Simulation summary

Within DFT (PBEsol), neutral V$_\text{Mg}$ in B6 Mg2 Mn1 (No. 12) (27 atoms/cell) is found to have a near-Fermi-level density of states (DOS, window half-width ≈ 0.4 eV) of 0.351 states/eV per atom, a spin polarization around the Fermi energy of 7.59 % and a largest on-site spin moment of 2.262 μB.

Pd$_\text{Au}$ in Au1 Ge1 Li2 (No. 216) (on 1 of 8 sublattice sites) was studied in DFT (r2SCAN) (remark: doubtful: the k-mesh, or the interpolation on it, may be too coarse), where its near-Fermi-level density of states (DOS, window half-width ≈ 0.4 eV) equals 0.251 states/eV per atom.

Within DFT (PBEsol), C$_\text{N}$ (site 3 of 3) in ordered Hf$_{0.2}$Ti$_{0.8}$N (No. 166) (20% C doping) is found to have a near-Fermi-level density of states (DOS, window half-width ≈ 0.4 eV) of 0.362 states/eV per atom.

Neutral V$_\text{Ta}$ (site 2 of 2) in ordered TaW$_{0.5}$Mo$_{0.5}$S$_{4}$ (No. 25) (24 atoms/cell) was studied in r²SCAN+D3(BJ), where its near-Fermi-level density of states (DOS, window half-width ≈ 0.4 eV) equals 0.471 states/eV per atom.

A neutral P interstitial in In4PAs2Sb (Cmmm) (32-atom cell) was studied in DFT (PBE), where its near-Fermi-level density of states (DOS, window half-width ≈ 0.4 eV) equals 0.395 states/eV per atom.

GST124 (No. 166) was studied in DFT (r2SCAN), where its near-Fermi-level density of states (DOS, window half-width ≈ 0.4 eV) equals 0.429 states/eV per atom.

A neutral S vacancy (site 4 of 4) in Ta3NbS8 (Cm) (24-atom cell) was studied in PBE+D3(BJ) (remark: doubtful), where its near-Fermi-level density of states (DOS, window half-width ≈ 0.4 eV) equals 0.515 states/eV per atom.

Sn$_\text{Al}$ (next to 2 Co and 6 Ru) in Al2 Co1 Ru1 (No. 166) (25% Sn doping) was studied in DFT (PBEsol), where its near-Fermi-level density of states (DOS, window half-width ≈ 0.4 eV) equals 0.314 states/eV per atom.